| Crystal | Space group | Method | Result |
|---|---|---|---|
| FeLiCsCl4 | P-1, no. 2 | r2SCAN+U+rVV10 | electron effective mass for density of states calculations 13 m0; CB effective density of states at room temperature 1.2e+21 cm⁻³; spacing of the two lowest conduction bands in the spin channel of the CBM 0.01 eV; DOS effective mass m*_DOS (holes) 15 m0; effective valence band density of states (300 K) 1.5e+21 cm⁻³; ΔE to next VB (same spin) 0.10 eV |
| CaSiCl | R-3m, no. 166 | r2SCAN+rVV10 | electron effective mass for density of states calculations 1.9 m0; CB effective density of states at room temperature 6.5e+19 cm⁻³; energy of the next conduction band above the lowest one 1.74 eV; m_h* 1.0 m0; DOS effective mass m*_DOS (holes) 1.0 m0; effective valence band density of states (300 K) 2.5e+19 cm⁻³ |
| C8H16Mn3N6O16 | P-1, no. 2 | r2SCAN+U+rVV10 | electron effective mass for density of states calculations 6.2 m0; CB effective density of states at room temperature 3.8e+20 cm⁻³; spacing of the two lowest conduction bands in the spin channel of the CBM 0.02 eV; energy separation to the opposite-spin conduction band minimum 0.02 eV; m_h* 7.1 m0; DOS effective mass m*_DOS (holes) 4.2 m0 |
| Hf2N2S | P63/mmc | r2SCAN | electron effective mass for density of states calculations 0.75 m0; CB effective density of states at room temperature 1.6e+19 cm⁻³; energy of the next conduction band above the lowest one 0.43 eV; m_h* 0.48 m0; DOS effective mass m*_DOS (holes) 0.48 m0; effective valence band density of states (300 K) 8.3e+18 cm⁻³ |
| Nb2CaTl2O7 | C2/m, no. 12 | r2SCAN+rVV10 | electron effective mass for density of states calculations 1.3 m0; CB effective density of states at room temperature 3.7e+19 cm⁻³; energy of the next conduction band above the lowest one 0.11 eV; m_h* 1.1 m0; DOS effective mass m*_DOS (holes) 1.7 m0; effective valence band density of states (300 K) 5.6e+19 cm⁻³ |
| BaMn3P4O14 | P21/c, no. 14 | r2SCAN+U | electron effective mass for density of states calculations 0.31 m0; CB effective density of states at room temperature 4.2e+18 cm⁻³; spacing of the two lowest conduction bands in the spin channel of the CBM 0.89 eV; energy separation to the opposite-spin conduction band minimum 0.21 eV; m_h* 10 m0; DOS effective mass m*_DOS (holes) 6.4 m0 |
| MoZrO5 | C2/c, no. 15 | r2SCAN | electron effective mass for density of states calculations 1.4 m0; CB effective density of states at room temperature 4.1e+19 cm⁻³; energy of the next conduction band above the lowest one 0.35 eV; m_h* 0.67 m0; DOS effective mass m*_DOS (holes) 5.5 m0; effective valence band density of states (300 K) 3.3e+20 cm⁻³ |
| NbAuRb2S4 | Fddd, no. 70 | r2SCAN+rVV10 | electron effective mass for density of states calculations 1.6 m0; CB effective density of states at room temperature 5e+19 cm⁻³; energy of the next conduction band above the lowest one 0.06 eV; m_h* 1.3 m0; DOS effective mass m*_DOS (holes) 2.1 m0; effective valence band density of states (300 K) 7.7e+19 cm⁻³ |
| C16H20CaO12P2 | P-1, no. 2 | r2SCAN+rVV10 | electron effective mass for density of states calculations 2.3 m0; CB effective density of states at room temperature 8.7e+19 cm⁻³; energy of the next conduction band above the lowest one 0.36 eV; m_h* 11 m0; DOS effective mass m*_DOS (holes) 8.5 m0; effective valence band density of states (300 K) 6.2e+20 cm⁻³ |
| CsAl3Se8O21 | P-62c, no. 190 | r2SCAN | electron effective mass for density of states calculations 5.3 m0; CB effective density of states at room temperature 3.1e+20 cm⁻³; energy of the next conduction band above the lowest one 0.00 eV; m_h* 6.3 m0; DOS effective mass m*_DOS (holes) 4.3 m0; effective valence band density of states (300 K) 2.2e+20 cm⁻³ |
| ThLi2Rb2S4 | C2/m, no. 12 | r2SCAN+rVV10 | electron effective mass for density of states calculations 1.7 m0; CB effective density of states at room temperature 5.5e+19 cm⁻³; energy of the next conduction band above the lowest one 0.85 eV; m_h* 2.7 m0; DOS effective mass m*_DOS (holes) 4.0 m0; effective valence band density of states (300 K) 2e+20 cm⁻³ |
| K3NaS2 | Ibam | r2SCAN+rVV10 | electron effective mass for density of states calculations 0.34 m0; CB effective density of states at room temperature 5e+18 cm⁻³; energy of the next conduction band above the lowest one 1.45 eV; m_h* 11 m0; DOS effective mass m*_DOS (holes) 9.3 m0; effective valence band density of states (300 K) 7.1e+20 cm⁻³ |
| RaNi2As2O8 | R-3, no. 148 | r2SCAN+U | electron effective mass for density of states calculations 0.40 m0; CB effective density of states at room temperature 6.5e+18 cm⁻³; spacing of the two lowest conduction bands in the spin channel of the CBM 0.56 eV; m_h* 7.0 m0; DOS effective mass m*_DOS (holes) 6.3 m0; effective valence band density of states (300 K) 3.9e+20 cm⁻³ |
| Mo2BiLiO8 | I-4, no. 82 | r2SCAN | electron effective mass for density of states calculations 6.6 m0; CB effective density of states at room temperature 4.2e+20 cm⁻³; energy of the next conduction band above the lowest one 0.57 eV; m_h* 1.5 m0; DOS effective mass m*_DOS (holes) 3.4 m0; effective valence band density of states (300 K) 1.5e+20 cm⁻³ |
| HfSr6O8 | Fm-3m, no. 225 | r2SCAN | electron effective mass for density of states calculations 0.51 m0; CB effective density of states at room temperature 9.1e+18 cm⁻³; energy of the next conduction band above the lowest one 0.23 eV; m_h* 2.6 m0; DOS effective mass m*_DOS (holes) 12 m0; effective valence band density of states (300 K) 1e+21 cm⁻³ |
| MgPuF6 | Fm-3m | r2SCAN | electron effective mass for density of states calculations 11 m0; CB effective density of states at room temperature 9.1e+20 cm⁻³; spacing of the two lowest conduction bands in the spin channel of the CBM 0.44 eV; energy separation to the opposite-spin conduction band minimum 0.97 eV; m_h* 26 m0; DOS effective mass m*_DOS (holes) 16 m0 |